DFT results

Calculations on In<sub>2</sub>As<sub>4</sub>N<sub>3</sub>Sb<sub>3</sub> in #156 with rVV10 yield a volume of 22.1 Å³ per atom.
With DFT-PBE, we obtain for AuYNa<sub>2</sub>F<sub>6</sub> in #225 a density of 3.789 g/cm³, a mean distance to the nearest neighbour of 2.402 Å, a lattice constant a of 9.211 Å and a mean distance from the F site to its 2 nearest neighbours of 2.303 Å.
Calculations on ordered Ge<sub>0.5</sub>Si<sub>0.5</sub>C in #160 (at 1 GPa) with HSE06@PBE yield a computed band gap of 1.64 eV.
With DFT-PBEsol, we obtain for CuPtCo in #156 (+1.6% (0001) biaxial strain) a density of states within about 0.2 eV of the Fermi level of 0.966 states/eV per atom, a mean Fermi velocity of 3.522 10⁵ m/s, a spin polarisation near the Fermi level of -62.30 %, a largest spin moment on one atom of 1.784 μB, an energy relative to the unstrained cell of 7.636 meV/atom and a mean in-plane stress, positive in tension of 6.310 GPa.
With r2SCAN+D3(BJ)-ATM, we obtain for diamond (carbon) (-1.5% (001) biaxial strain) a lowest optical phonon at the zone centre (negative if imaginary) of 1355 cm⁻¹, a mean electronic relative permittivity of 5.731, a long-wavelength refractive index (mean over directions) of 2.394 and a birefringence (extraordinary less ordinary index) of 0.044. Experiment gives unstrained C (diamond, Fd-3m) an electronic permittivity of 5.5 (table mostly at 300 K) and a refractive index of 2.42 (average index). Experiment gives unstrained C (graphite, P63/mmc) a size of the birefringence of 0.5 (single crystal).
With DFT (LDA), we obtain for Zn<sub>3</sub>CdS<sub>3</sub>Se in #160 (-1.5% axial strain in the [0001] direction) a computed smallest direct gap of 1.261 eV.
Calculations on Ba<sub>3</sub>Ga<sub>3</sub>Si<sub>2</sub>VO<sub>14</sub> in #150 with LAK (remark: doubtful) yield a mean electron effective mass of 1.97 electron masses.
With PBE+D3(BJ), we obtain for InSbS<sub>3</sub> in #160 (remark: without LO-TO splitting) a highest zone-center phonon frequency of 289 cm⁻¹.
With PBE+D3(BJ)-ATM, we obtain for BaSrHf2O6 in P4/mmm (+1% uniaxial strain along [010]) a hole mass (harmonic mean over directions) of 1.305 m_e, an energy relative to the unstrained cell of 1.050 meV/atom and a uniaxial stress, positive in tension of 2.339 GPa.
With SevenNet-l3i5 (machine-learned potential), we obtain for L12 Zn<sub>3</sub>Ti in #221 (-1% axial strain in the [110] direction) an energy relative to the unstrained cell of 0.499 meV/atom and a uniaxial stress, positive in tension of -1.071 GPa.
With rSCAN, we obtain for fluorite PrO2 in Fm-3m (at 4 GPa) a density of states within about 0.2 eV of the Fermi level of 1.505 states/eV per atom, a mean Fermi velocity of 0.937 10⁵ m/s, a spin polarisation near the Fermi level of 100 % and a largest spin moment on one atom of 1.251 μB. Measurements on PrO2 (Fm-3m) at ambient pressure find an ordered moment of 0.6 μB (for Pr, low temperature, approximate value).
Calculations on PbSiPAs in #160 (at 2 GPa) with rev-vdW-DF2 yield a volume of 22.7 Å³ per atom.